SiO2 in P6422 / PBEsol / lattice constant a: 5.107 Å / lattice constant c: 5.588 Å / density: 2.372 g/cm³ / mean distance to the nearest neighbour: 1.625 Å; vs observed: a = 5.02, c = 5.48 Å (high-quartz, high-temperature form), density 2.533 g/cm³ (β-quartz)
tetragonal diplatinum silicide, P = 5 GPa / PBE / lattice constant a: 3.941 Å / lattice constant c: 5.948 Å / density: 15.04 g/cm³ / mean distance to the nearest neighbour: 2.468 Å / shortest distance from Pt to its first shell of neighbours: 2.468 Å / longest distance from Pt to its first shell of neighbours: 2.974 Å; vs observed: Pt2Si (I4/mmm) at ambient pressure: density 16.268 g/cm³ (X-ray); Pt2Si (tetragonal, I4/mmm) at ambient pressure: a = 3.933, c = 5.91 Å
NiFe7 in P-6m2, [0001] axis strained uniaxially by -2% / PBEsol / lattice constant a: 2.440 Å / lattice constant c: 15.22 Å / density: 9.511 g/cm³ / mean distance to the nearest neighbour: 2.354 Å / shortest distance from Fe to its first shell of neighbours: 2.336 Å / longest distance from Fe to its first shell of neighbours: 2.440 Å
delta′-Al3Li in Pm-3m / PBE / lattice constant a: 4.030 Å / density: 2.231 g/cm³ / mean distance to the nearest neighbour: 2.849 Å / shortest distance from Al to its first shell of neighbours: 2.849 Å / longest distance from Al to its first shell of neighbours: 2.849 Å; vs observed: a = 4.01 Å (δ' (L12))